## aminated m-HfO₂(001) with 3.8 bridging NH₂/nm² and 3.8 bridging OH/nm², F atom (bonded to 2 Hf of the surface) of reacted F2 (split into F (on N) and F (on Hf)), coverage 0.95 per nm²
HSE06 ΔSCF on r²SCAN+rVV10 geometries results
remark: not checked against measurements; the surface is metastable, as it has a lower form; other products may be lower
BE(F 1s) − BE(F 1s, F bonded to F in F₂ gas): -7.45 eV

## adsorbate-free Ru (0001) facet, F atom (bonded to C; F-C 1.38 Å; one of 2 alike) of intact adsorbed hexafluorobutadiene, coverage 0.99 per nm²
PBEsol ΔSCF on r²SCAN+rVV10 geometries results
remark: not checked against measurements
ΔE_B(F 1s) + Φ(adsorbate-free surface), relative to the average over 2 F bonded to C in gaseous C₄F₆: -3.99 eV

## OH-terminated α-cristobalite SiO₂(101) bearing 4.9 single Si–OH groups per square nanometer, F atom (bonded to Si of the surface) of reacted PF5 (split into F4HOP (with OH from the slab, with no bond to the surface) and F (on Si)), coverage 0.61 per nm²
PBEsol ΔSCF on r²SCAN+rVV10 geometries results
remark: not checked against measurements; other products may be lower
core-level F 1s binding-energy shift relative to F bonded to P in gaseous PF₅, a mean over 5 such atoms: -2.41 eV

## bare α-Al2O3(0001), F atom (bonded to Al of the surface; F-surface Al 1.64 Å) of the adsorbed product of the step WF5* → WF4* + F* (earlier: WF6 dissociates at its bond to F), coverage 0.73 per nm²
HSE06 ΔSCF on r²SCAN+rVV10 geometries results
remark: not checked against measurements; the product may have lower forms
F 1s binding energy shift relative to F bonded to W in gas-phase WF₆: -4.07 eV

## bare β-Si3N4(0001), F atom (bonded to Si of the surface; F-surface Si 1.57 Å) of reacted MoF6 (split into F3Mo (on N) and 3 × F (on Si)), coverage 0.67 per nm²
PBEsol ΔSCF on r²SCAN+rVV10 geometries results
remark: not checked against measurements; the surface is metastable, as it has a lower form; other products may be lower
F 1s binding energy shift relative to F bonded to Mo in gas-phase MoF₆: -1.46 eV

## hydroxylated (1̄11) face of monoclinic-phase ZrO₂ bearing 4.5 bridging OH groups per square nanometer, F atom (bonded to Si) of intact adsorbed SiF4, coverage 0.75 per nm²
PBEsol ΔSCF on r²SCAN+rVV10 geometries results
remark: not checked against measurements; a bond of the surface opens
F 1s binding energy shift relative to F bonded to Si in gas-phase SiF₄: -4.42 eV